Crystal & Symmetry & Case & Method & Remark & Isotropic hyperfine interaction with the ²⁹Si nucleus [MHz] & Anisotropic ²⁹Si hyperfine constant b (A∥ = a + 2b) [MHz] \\
\hline
4H-CSi & - & boron-silicon pair (B$_{C}$–Si$_{C}$), 4H polytype, charge 0, spin 1/2, on the quasi-cubic site of C and the quasi-cubic site of C, about C1 symmetry, nucleus: Si with 3 C at 1.88 to 1.89 Å and 1 B at 1.98 Å, 1.98 Å from the atom with the most spin & r2SCAN on HSE06 geometries & the isotropic part lacks core polarization & -75.8 & -15.0 \\
diamond cubic Si & Fd-3m & Au on Si's site next to S on Si's site, charge +1, spin 1, about C3v symmetry, nucleus: Si with 4 Si at 2.33 to 2.36 Å, 3.81 Å from the atom with the most spin, mean of 3 alike & DD-PBE0 on HSE06 geometries & the ground state is unsure; the isotropic part lacks core polarization & 2.77 & -0.47 \\
β-N$_{4}$Si$_{3}$ & - & selenium substitutional on nitrogen, charge -2, spin 1/2, on the N site with 3 Si at a mean 1.74 Å, about C1 symmetry, nucleus: Si with 4 N at 1.69 to 1.75 Å, 5.53 Å from the atom with the most spin & HSE06 & this charge is never the stable one; the isotropic part lacks core polarization & -19.3 & -1.01 \\
α-quartz O$_{2}$Si & P3$_{2}$21 & gallium-zirconium pair (Ga$_{Si}$–Zr$_{Si}$), charge 0, spin 1/2, about C1 symmetry, nucleus: Si with 4 O at 1.60 to 1.62 Å, 4.84 Å from the atom with the most spin & HSE06 & HSE06, which gave the structure, may spread the hole too far; the isotropic part lacks core polarization & 0.62 & -0.13 \\